{"compound": "GaAs (gallium arsenide)", "space_group": "F4̄3m, No. 216", "system": "in uniaxial strain normal to (100), lateral lattice held", "method": "DFT-r2SCAN", "distance between the Ga-As neighbours that the load stretches most (at 15% tensile strain) [Å]": 2.584, "distance between the Ga-As neighbours that the load stretches most (at 18% tensile strain) [Å]": 2.611, "distance between the Ga-As neighbours that the load stretches most (at 21% tensile strain) [Å]": 2.638, "distance between the Ga-As neighbours that the load stretches most (at 24% tensile strain) [Å]": 2.666, "distance between the Ga-As neighbours that the load stretches most (at 27% tensile strain) [Å]": 2.694, "distance between the Ga-As neighbours that the load stretches most (at 30% tensile strain) [Å]": 2.723}